We ran HSE06 on r2SCAN+rVV10 geometries on Hf$_{0.5}$Zr$_{0.5}$O$_2$:Be (Pca2₁, 3.12% cation-site substitution, 1.56% of O sites vacant for charge balance) ((111) film, biaxial strain ε = -2%, one Zr$_{16}$Hf$_{15}$BeO$_{63}$ quasirandom cell, lowest-lying unconstrained +P to −P path found, 32 f.u.) and found that its calculated energy band gap (at the transition state) is 5.53 eV.
When the complex formed by H at an interstitial site and a substitutional Mg impurity at the Ti site in tetragonal SrTiO$_3$ [I4/mcm] (Cs geometry, charge q = -1) is calculated with RPBE at r2SCAN's lattice (remark: the perfect host has unstable modes in r2SCAN), the H–O bond length at the defect is 0.980 Å, the H...O separation between the hydrogen of the defect and the closest acceptor it points towards is 1.853 Å and the average Mg–O bond length over 4 bonds to the defect Mg is 2.000 Å.
When an O atom (neighbours Zn at 1.95 Å (which has 2 O), Zn at 1.98 Å (4 O), In at 2.10 Å (4 O), In at 2.39 Å (6 O); 3.16 Å from the defect) at an O vacancy holding one H (charge 0; as H on metal; the missing O was bonded to 1 In and 2 Zn; nearest metals Zn at 1.8 Å, Zn at 1.9 Å, In at 2.7 Å, Zn at 3.2 Å and Zn at 3.7 Å) in a-InZnO (In:Zn = 1:1) is calculated with HSE06 on r2SCAN geometries (remark: not checked against measurements; a learned potential made the glass; this form is never the stable one in HSE06), the ¹⁷O isotropic hfcc is -45.5 MHz, the principal ¹⁷O hyperfine coupling constant of smallest magnitude is -35.6 MHz, the principal ¹⁷O hyperfine coupling constant of intermediate magnitude is -36.5 MHz and the largest-magnitude ¹⁷O A-tensor principal component is -64.5 MHz.
When bcc Ta Σ3 (111)[1-10] symmetric tilt grain boundary containing N solute (solute concentration at the boundary of 1 atom/0.76 nm²) is calculated with PBEsol (remark: only its sign in r2SCAN was checked against measurements), the Rice-Wang embrittlement energy per solute atom, signed negative for embrittlers and positive for cohesion enhancers, solute at its lowest-energy site on either fracture surface is 0.56 eV.
When cleavage along the (110) plane of BP [F-43m] (both surfaces B–P terminated, initial interplanar distance 1.60 Å at the cleavage plane) is calculated with HSE06 on r2SCAN geometries (remark: not checked against measurements), the relaxed work of separation W$_{sep}$ in the 1×1 surface cell (both surfaces combined) is 4.31 J/m^2.
We ran r2SCAN+rVV10 on rev-vdW-DF2 geometries on an ordered monolayer of the carboxylic acid C12H25NO2 (R-COOH → RCOO* + ½ H2, R = 11-aminoundecyl) on bare Ru(0001) surface (surface density 3.97 molecules per nm², 1 in each cell) (remark: this kind of calculation missed its lab check; such changes were mostly too negative) and found that its work function change upon coating is -2.62 eV.
When Nb on Mo's site beside Cl on S's site in free-standing monolayer 2H-MoS2 is calculated with HSE06 (remark: such sites, shapes and spins missed their lab check), the Nb Bader charge, charge state -1 is 1.71 e, the Cl–Nb bond length to the nearest neighbor (q = -1) is 2.51 Å and the Cl Bader charge, charge state -1 is -0.58 e.
When a regular N atom (as a self-trapping site) near the interface of SiO2 on Si3N4 (within a-Si$_3$N$_4$, 6.2 Å beyond interface 2, first shell of 3 Si) is calculated with HSE06 (remark: one site in one model; the carrier is trapped on other atoms nearby; this method missed its lab check), the a$_{iso}$ (14N, atom with the most spin, q = +1) is 31.2 MHz.